Simulation summary

When Y₃GaO (Cmcm) is calculated with r²SCAN, the bulk modulus is 86 GPa.

We ran PBEsol on orthorhombic magnesium germanium nitride (Pna2₁) and found that its bulk modulus is 154 GPa.

We ran r²SCAN on Ba2YInTe5 (Cmc21) and found that its bulk modulus is 30 GPa.

When ordered MgTe₀.₂₅Se₀.₇₅ (P4̄3m) is calculated with r²SCAN, the bulk modulus is 46 GPa.

When LiTiVO4 (Imma) is calculated with r²SCAN+U, the bulk modulus is 130 GPa.

We ran r²SCAN+rVV10 on PbBi2S4 (Pnma) and found that its bulk modulus is 34 GPa. Experimentally, it has a bulk modulus of 43.9 GPa (galenobismutite, single crystal, single-crystal X-ray diffraction).

When TaOs2 (I41/amd) is calculated with r²SCAN, the bulk modulus is 330 GPa.

We ran r²SCAN on Zr2Co2Pb (P4/mbm) and found that its bulk modulus is 124 GPa.

We ran r²SCAN+U on Mn₅OF₁₁ (P1) and found that its bulk modulus is 31 GPa.

We ran r²SCAN on Hf₃AlO (Cmcm) and found that its bulk modulus is 159 GPa.

When Zn₂Ti₃O₈ (P6₃mc) is calculated with r²SCAN+U, the bulk modulus is 163 GPa.

When CaZr₃O (Cmcm) is calculated with r²SCAN, the bulk modulus is 73 GPa.

We ran r²SCAN+rVV10 on HoCo₂Si₂ (I4/mmm) and found that its bulk modulus is 166 GPa.

We ran r²SCAN+rVV10 on BiRhTe (P213) and found that its bulk modulus is 108 GPa.

We ran r²SCAN+rVV10 on Bi₃InS₆ (R3m) and found that its bulk modulus is 36 GPa.

We ran r²SCAN on Y₂NiGaGe₅ (Amm2) and found that its bulk modulus is 89 GPa.

We ran r²SCAN on Sc₅HfN₆ (C2/m) and found that its bulk modulus is 225 GPa.

We ran r²SCAN on NiZnAl₄ (I4₁/amd) and found that its bulk modulus is 102 GPa.

When Mg₂Pd₅Sb (Pbam) is calculated with r²SCAN, the bulk modulus is 133 GPa.

We ran r²SCAN on Cu₂GeTe₂Se (Cc) and found that its bulk modulus is 58 GPa.

When AgBC4N4 (P-43m) is calculated with r²SCAN, the bulk modulus is 37 GPa.

When double perovskite Gd₂ZnTiO₆ is calculated with r²SCAN+U, the bulk modulus is 182 GPa.

When manganese(IV) selenite (P2₁/c) is calculated with r²SCAN+U, the bulk modulus is 41 GPa.

We ran r²SCAN on Li2TeO4 (P4122) and found that its bulk modulus is 75 GPa.